Computed values

With vdW-DF-cx, we obtain for HfNb3N4 (R-3m, No. 166) a D(E) averaged from about 0.2 eV below to about 0.2 eV above E_F of 0.395 states/eV per atom.
Calculations on Si5C3Ge2 (Imm2, No. 44) with DFT-r2SCAN yield a D(E) averaged from about 0.2 eV below to about 0.2 eV above E_F of 0.109 states/eV per atom.
Calculations on HfNbN2 (P-6m2, No. 187) (+2% uniaxial strain along [11-20]) with DFT-r2SCAN yield a D(E) averaged from about 0.2 eV below to about 0.2 eV above E_F of 0.354 states/eV per atom, a ⟨v_F⟩ of 4.560 10⁵ m/s, a strain energy of 6.332 meV/atom and an axial stress under uniaxial loading (tensile positive) of 8.976 GPa.
With DFT-PBE, we obtain for Au (gold) (+4.5% biaxial strain in the (001) plane) a D(E) averaged from about 0.2 eV below to about 0.2 eV above E_F of 0.292 states/eV per atom, a ⟨v_F⟩ of 13.46 10⁵ m/s and an average of the two in-plane principal stresses (tension taken as positive) of 0.764 GPa.
Calculations on FePtPdNi (P2/m, No. 10) (+4.5% uniaxial strain along [100], other dimensions held) with r2SCAN+rVV10 yield a D(E) averaged from about 0.2 eV below to about 0.2 eV above E_F of 0.765 states/eV per atom, a ⟨v_F⟩ of 3.661 10⁵ m/s, a spin polarisation near the Fermi level of -58.94 % and a largest local magnetic moment (spin contribution) of 3.334 Bohr magnetons.
With DFT-PBE, we obtain for Ba2Fe2OS2F2 (I4/mmm) (-1.2% uniaxial strain along [001]) (remark: doubtful: the average over energy may be far from the value at the Fermi level itself, and can even change the other way) a D(E) averaged from about 0.2 eV below to about 0.2 eV above E_F of 0.315 states/eV per atom and a spin polarisation near the Fermi level of -49.67 %.
Calculations on Fe2Co2Ni (C2/m, No. 12) (at 5 GPa) with DFT-PBE yield a D(E) averaged from about 0.2 eV below to about 0.2 eV above E_F of 0.941 states/eV per atom, a spin polarisation near the Fermi level of -61.23 % and a largest local magnetic moment (spin contribution) of 2.557 Bohr magnetons.
With revPBE, we obtain for CdMnO2 (R-3m, No. 166) (+0.75% biaxial strain in the (0001) plane) (remark: not the ground state; doubtful) a D(E) averaged from about 0.2 eV below to about 0.2 eV above E_F of 0.146 states/eV per atom and a spin polarisation near the Fermi level of 85.01 %.